## Ta substituting for Al at the (211) twin boundary in θ-CuAl2, one solute per 0.74 nm² of GB, occupying the most loosely packed Al site
r2SCAN results
remark: not checked against measurements
energy of the segregated solute minus that of the solute on a substitutional site in bulk CuAl2: 0.01 eV

## Co substituting for Cu at the coincidence interface of Al-terminated θ-CuAl2(001) with two sheets of graphene, one solute atom per 1.08 nm², matched at 3:20 surface cells, rotated by 15°, graphene strained by 3.5% and -0.4%
r²SCAN+rVV10 results
remark: not checked against measurements; an idealized interface, with no sites tried inside the graphene
minimum segregation energy over all sites, relative to a substitutional site in bulk CuAl2 (negative if bound): -0.09 eV